* Hf4ZrN5 (space group Immm), (010) surface, 6.8 Å film: GGA-PBE electronic density of states near the Fermi level (within about 0.2 eV) 0.385 states/eV per atom
* B20 NiSi (space group P213), (001) surface, 6.7 Å film: GGA-PBEsol γ$_{surf}$ 1.13 J m-2
* LiCaP (space group P$\bar{6}$2m), (10$\bar{1}$0) facet, 6.0 Å film: GGA-PBEsol electron affinity 2.34 eV
* Mg$_5$ZnS$_6$ (space group Cmmm), neutral vacancy on the Mg sublattice ($\mathrm{V_{Mg}}$) (site 2 of 3), 24-atom cell, from the pure elements: GGA-PBEsol E$_f$ 5.30 eV
* LaAlGe, (110) thin film, about 8 Å thick, with Ga for the outermost Al: GGA-PBEsol average nearest-neighbor distance 2.676 Å, out-of-plane distance between the outermost atoms 6.007 Å, nearest-neighbor distance between a substituted site and the rest of the film 2.506 Å
* WTiIr2O8 (space group Immm), neutral O vacancy (next to 1 Ir, 1 Ti and 1 W), 24-atom cell: r²SCAN electronic density of states near the Fermi level (within about 0.4 eV) 0.151 states/eV per atom
* WS$_2$, Se substitutional on S ($\mathrm{Se_{S}}$) in a sheet, 1 in 24: HSE calculated max. energy gap near E$_F$ 2.285 eV, calculated gap between the highest occupied and lowest unoccupied levels 2.285 eV
* Hf5Ga3 (space group P63/mcm), neutral Hf-on-Ga antisite, 32-atom cell: LAK electronic density of states near the Fermi level (within about 0.4 eV) 0.663 states/eV per atom
* InGaAlAs$_3$ (space group Pm), neutral vacancy on the As sublattice ($\mathrm{V_{As}}$) (site 2 of 6), 24-atom cell, from the pure elements: GGA-PBEsol E$_f$ 2.92 eV
* TaGe2 (space group P6222), (0001) surface, 6.7 Å film: rVV10 calculated VBM–CBM gap 0.00 eV [experiment: bulk TaGe2 (C40, P6222): band gap = 0 eV (a metal, no gap)]
* H2Al2SO3, sheet: PBE+D3(BJ) (remark: doubtful) electron affinity 1.29 eV
* Mg2Hg3STe4 (space group Cm), neutral Mg vacancy (next to 4 Te), 30-atom cell: r²SCAN (remark: doubtful) net spin magnetization integrated over the cell 0.500 μ_B, maximum site-projected spin moment 0.061 μ_B